a shorted capacitor of wurtzite Al0.67Sc0.33N (0001) between Mo(110) electrodes, 8 cation planes thick, ordered alloy with zigzag chains of the rarer cation, bcc Mo strained to fit the film, abrupt single-domain model, with 1/3 H added for each outermost cation at its top interface, polarized away from the top interface, planes counted from the interface that the polarization points away from by r²SCAN+rVV10 (remark: not checked against measurements) → layer-averaged cation Bader charge (cation layer 1) 2.19 e, layer-averaged cation Bader charge (cation layer 2) 2.22 e, layer-averaged cation Bader charge (cation layer 3) 2.23 e, layer-averaged cation Bader charge (cation layer 4) 2.22 e, layer-averaged cation Bader charge (cation layer 5) 2.22 e, layer-averaged cation Bader charge (cation layer 6) 2.22 e
short-circuited capacitor of tetragonal P4mm KNbO<sub>3</sub>(001) with TiN(001) electrodes, 16 cation planes thick, ending in NbO2 below and KO above, rock-salt TiN strained to fit the film, started as one domain, polarized toward the top interface, polarity named as it started, planes counted from the interface that the polarization points away from by r²SCAN+rVV10 (remark: not checked against measurements; the electrode is strained by up to 6.0%; the film split into two opposed domains, so its polarization and field are only means) → layer-averaged cation Bader charge (cation layer 1) 2.64 e, layer-averaged cation Bader charge (cation layer 2) 0.83 e, layer-averaged cation Bader charge (cation layer 3) 2.82 e, layer-averaged cation Bader charge (cation layer 4) 0.83 e, layer-averaged cation Bader charge (cation layer 5) 2.82 e, layer-averaged cation Bader charge (cation layer 6) 0.83 e
tetragonal PbZr<sub>0.5</sub>Ti<sub>0.5</sub>O<sub>3</sub>(001) thin film (space group P4mm) with chromium (001) top and bottom electrodes shorted together, 16 cation planes thick, ending in (Zr,Ti)O2 below and PbO above, ordered alloy, bcc Cr strained to fit the film, abrupt single-domain model, polarized toward the top interface, planes counted from the interface that the polarization points away from by r²SCAN+rVV10 (remark: not checked against measurements) → layer-averaged cation Bader charge (cation layer 1) 2.33 e, layer-averaged cation Bader charge (cation layer 2) 1.40 e, layer-averaged cation Bader charge (cation layer 3) 2.45 e, layer-averaged cation Bader charge (cation layer 4) 1.40 e, layer-averaged cation Bader charge (cation layer 5) 2.46 e, layer-averaged cation Bader charge (cation layer 6) 1.40 e
a shorted capacitor of polar (Pca21) Hf0.5Zr0.5O2 (111) between Pt(111) electrodes, 6 cation planes thick, ordered alloy, fcc Pt strained to fit the film, abrupt single-domain model, polarization counted from cubic fluorite, with 1/2 O removed for each outermost cation at its top interface, polarized toward the top interface, planes counted from the interface that the polarization points away from by r²SCAN+rVV10 (remark: not checked against measurements; an electrode reconstructed) → layer-averaged cation Bader charge (cation layer 1) 2.63 e, layer-averaged cation Bader charge (cation layer 2) 2.67 e, layer-averaged cation Bader charge (cation layer 3) 2.67 e, layer-averaged cation Bader charge (cation layer 4) 2.67 e, layer-averaged cation Bader charge (cation layer 5) 2.67 e, layer-averaged cation Bader charge (cation layer 6) 2.46 e